First-principles data

K2Ti2O5 (C2/m), (010) surface plane, slab thickness = 3.8 Å by r2SCAN+D3(BJ)-ATM -> conduction band minimum below the vacuum level 0.8 eV